Calculated properties

HISS run on Zr5Cu3 in P4/mmm, neutral Cu-site vacancy (V_Cu) (12-fold site), 32-atom host supercell (remark: doubtful: the cells may differ in a second way, such as a distortion that only some of them made, so their differences needn't come from the stated change) finished: DOS near EF (about ±0.4 eV) = 0.689 states/eV per atom
rVV10 run on Sn2InSbSe5 in Cmc2_1, nanosheet, 2-layer finished: mean nearest-neighbour distance = 2.696 Å, thickness d from the bottommost to the topmost atom = 22.95 Å, mean interlayer spacing ⟨d⟩ = 9.521 Å
WC run on Ti2HfNb2C5 in R3m, neutral antisite Nb on the Ti sublattice (Nb_Ti) (site 2 of 2), 40-atom host supercell finished: DOS near EF (about ±0.4 eV) = 0.290 states/eV per atom
HISS run on pyroxene-type BiGaO3, (001)-oriented surface, slab thickness = 5.0 Å finished: theoretical Eg^dir = 4.262 eV
hybrid DFT (HSE06) run on In3AlO6 in R-3 finished: theoretical widest band gap in the vicinity of the Fermi level = 3.308 eV, theoretical HOMO-LUMO gap = 3.308 eV
BEEF-vdW run on Bi3Te2Se2 in C2/m, (110) surface, 12.5 Å film finished: DOS near EF (about ±0.2 eV) = 0.353 states/eV per atom
DFT (PBEsol) run on LaPtAs in P63/mmc, Zn substituting for As, 1 in 12 finished: DOS near EF (about ±0.4 eV) = 0.355 states/eV per atom
PET-OMat-S+D3(BJ) (machine-learned potential) run on HfSn2S2Se4 in C2/m finished: wavenumber of the lowest-lying optical phonon at the Brillouin zone centre (negative if imaginary) = 37.08 1/cm
DFT (PBEsol) run on Pd2Au8Ag, film, in (110) orientation,, with a thickness of about 8 Å, orientation given in the ordered crystal's own axes finished: WF = 5.12 eV
r²SCAN+rVV10 run on NbNiAl2 in P4/mmm, (110)-oriented surface, slab thickness = 10.1 Å finished: WF = 4.45 eV
HISS run on MoCuAl2 in P4/mmm, neutral Mo-site vacancy (V_Mo), 32-atom host supercell (remark: doubtful) finished: total spin moment ms of the cell = 4.58 Bohr magnetons
DFT (r2SCAN) run on Si2C in P2/m, (010) surface, 7.7 Å film finished: theoretical band-gap energy = 0.00 eV